Simulation summary

* a Si dangling bond (backed by two Si and one O) near the interface of HfO2/SiO2 on Si(001), 0.6 Å into the Si from interface 1, the upper (001) face of Si against SiO2, total charge 0, reaction: Si-H + HCl → Si-Cl + H2: hybrid DFT (HSE06) (remark: one path at one site in one model; not checked against measurements) initial-state energy E_IS referenced to the isolated neutral passivated dangling bond and HCl(g) -0.49 eV, saddle-point energy measured from the neutral passivated site and a gas-phase HCl molecule at infinite separation 2.10 eV, reaction energy at infinite separation of reactants and products -0.27 eV